Calculated properties

formula; symmetry; system; observed; method; remark; result
AlAs3Sr3; No. 64; -; -; r²SCAN; -; calculated E_gap 1.31 eV
willemite-II trisilicon tetranitride; No. 220; -; Si3N4 (phase not stated): density = 3.25 g/cm³ (ceramic, typical value, zero porosity); PBEsol; -; "cell parameter a 6.457 angstrom; D_calc 3.462 g cm⁻³; mean distance to the closest neighbouring atom 1.748 angstrom"
C2HfZr; No. 166; -; -; PET-MAD-S 1.6 (machine-learned potential); -; lowest zone-center optical phonon frequency (negative if imaginary) 137.7 cm-1
N4Nb2TaZr; No. 187; -; -; PBEsol; -; E_form -1.47 eV per atom
GeSi3O8; C2/m; -; -; revPBE+D3(BJ); -; electron band mass 0.44 m_e
zinc germanium diarsenide; No. 160; -; -; PBEsol; -; "DOS within ~0.2 eV of E_F 0.170 states/eV per atom; average Fermi velocity 4.215 10⁵ m/s"
MgNb2O8Sn; No. 38; -; -; SevenNet-l3i5 (machine-learned potential); -; lowest zone-center optical phonon frequency (negative if imaginary) -150.3 cm-1
AlGa2InSb4; No. 25; -; -; PET-OMAD-S (machine-learned potential); -; E_form -0.10 eV per atom
HgZnTe2; R3m; -; -; PET-OMat-S+D3(BJ) (machine-learned potential); -; "Hill shear modulus 16.05 GPa; Hill-averaged Young's modulus 42.77 GPa; C11 66.74 GPa; C12 30.91 GPa; C13 27.75 GPa; C33 77.12 GPa"
4H-copper; -; +1% uniaxial strain along [11-20]; -; PBE; doubtful: it includes the strain energy of another functional's geometry; total energy per atom referenced to zero strain -2.839 meV atom⁻¹
hexagonal MnNiGe; P63/mmc; +3% uniaxial strain along [1-100]; -; PBE; -; average transverse strain -0.864 %
GeSi7; No. 38; at 4.5 GPa; -; Tersoff (force field); -; volume per atom 19.5 A^3/atom